* reaction Ru(C2H5)Cp(CO)2* → Ru(cyclo[CCHCHCHCH])(C2H5)(CO)2* + H* on Ru(0001) precovered with 7.5 NH per nm², 1.59 nm² surface supercell: harmonic transition-state theory on RPBE//rev-vdW-DF2 (remark: the layer has a lower arrangement that the search missed; may be too fast, as any rise to the separated fragments isn't counted) log10 γ (reaction probability per gas-phase collision with the surface, no blocking by the layer, 300 °C) -22.8
* reaction Rh(EtCp)(chd)* → Rh(EtCp)* + chd* on Rh(211) precovered with 1.1 (EtCp) per nm², 1.78 nm² cell, chd: 1,3-cyclohexadiene: harmonic transition-state theory on rev-vdW-DF2 (remark: this method missed its lab check on clean surfaces' barriers; DFT didn't follow the whole path; may be too fast, as any rise to the separated fragments isn't counted) log10 γ (reaction probability per gas-phase collision with the surface, no blocking by the layer, 300 °C) 0.0